| Formula | Case | Method | Remark | Result |
|---|---|---|---|---|
| cubic SrTiO3 (Pm-3m) doped with Cl on 1.23% of the O sites (6.2×10²⁰ cm⁻³) | periodic array of neutral dopants, at the undoped r2SCAN lattice, no spin-orbit coupling | DFT-r2SCAN | not checked against measurements; forms that distort the whole host were lower | Fermi level above the conduction band edge 0.116 eV |
| ZnO (P63mc) with Ge on 2.78% of the Zn sites (1.2×10²¹ cm⁻³) | periodic array of neutral dopants, at the undoped r2SCAN lattice, site symmetry 3m, no spin-orbit coupling | DFT-r2SCAN | not checked against measurements; another form is close in energy, and other methods may prefer it; the Fermi level is uncertain | Fermi level above the conduction band edge 1.674 eV |
| orthorhombic Pmc2₁ MgZnO2 with Nb at 1.3×10²¹ cm⁻³ on 6.25% of Zn sites | ordered alloy, periodic array of neutral dopants, at the undoped r2SCAN lattice, no spin-orbit coupling | HSE06 on r²SCAN geometries | not checked against measurements | Fermi level above the conduction band edge 1.089 eV |
| 2H-CdSe (P6₃mc) with Ga substituting for 2.78% of the Cd, 4.9×10²⁰ cm⁻³ | periodic array of neutral dopants, at the undoped r2SCAN+rVV10 lattice, no spin-orbit coupling | LAK on r²SCAN geometries | not checked against measurements | Fermi level above the conduction band edge (undoped host with as many electrons in jellium) 1.017 eV |